Simulation summary

crystal	case	theory	remark	result
dissociative electron ionisation of an isolated LuOCl molecule into LuO⁺, atomic chlorine and 2 outgoing electrons	-	ωB97M-V//ωB97X-D3(BJ)	not checked against measurements	Eth (thermochemical, 0 K) 11.29 eV
first intermediate in the aqueous cleavage of the Si-O bond of Si(OH)2F-OH by HF with H3O⁺	3 further explicit waters, etchant at 1 mol/L, its parts already together, associative path; at this point: adduct	B3LYP-D4/C-PCM	-	Si–O_LG distance (LG: leaving group) 1.697 Å
amorphous 1:1:4 indium-gallium-zinc oxide	O atom (bonded to 3 Zn; 1.90 Å from the defect) at interstitial H (charge +1; as a hydroxyl; nearest metals Zn at 2.3 Å, Zn at 2.4 Å, Zn at 2.4 Å, Zn at 2.6 Å and Zn at 2.7 Å)	HSE06 on r²SCAN geometries	such values missed their lab check; a learned potential made the glass; includes a lasting rearrangement of the glass	¹⁷O NMR quadrupolar coupling parameter C_Q 3.29 MHz
amorphous HfO2 capacitor with TiN(001) electrodes and 5.2 excess O atoms per nm²	Ti atom (bonded to 5 N at 1.94 to 2.12 Å; 4.1 Å from the defect's centre; 0.3 Å into the electrode from the electrode's outer plane) at H on O's site (2.6 Å into the amorphous HfO2 from the electrode's outer plane) in a stack	LAK ΔSCF on r²SCAN geometries	atoms' shifts narrowly missed their lab check; one small model of the interface; the stack has a lower, rebuilt form; atoms move off their sites	Ti 2p core-level shift relative to the same atom in the defect-free structure -0.59 eV